vacant O site near the boundary between non-crystalline SiO₂ and non-crystalline InGaZnO₄ (model 2), z = 5.5 Å into a-InGaZnO₄ (z = 0 at interface 2), bonding neighbors: 3 Ga, 1 In
functional: TASK
remark: one site in one model; shallow levels aren't counted; a lower structure may be missing
stable charge across the gap of amorphous InGaZnO4: 2 e

Sn_Ga-F complex near the a-Al₂O₃/a-InGaZnO₄ interface, 2.5 Å deep in a-InGaZnO₄, measured from interface 1
functional: HISS
remark: one site in one model; shallow levels aren't counted; includes a wider rearrangement of the stack
stable charge across the gap of amorphous InGaZnO4: 0.00 e